Calculated properties

## SiH4 on an unpassivated Ge(100) wafer surface, p(2×2) with buckled dimers, adsorbed as the whole molecule, 0.78 per square nanometre
r2SCAN+rVV10 results
minimum H-Ge distance between adsorbate H and surface Ge: 2.02 Å
maximum change in Si–H bond length upon adsorption: 0.053 Å